When Al2BiBr (Cm) is calculated with PBE+D3(BJ), the density is 5.049 g/cm³, the mean distance to the nearest neighbour is 2.614 Å, the lattice constant a is 16.07 Å, the lattice constant b is 4.323 Å, the lattice constant c is 10.16 Å and the β of the conventional cell is 106.6 °.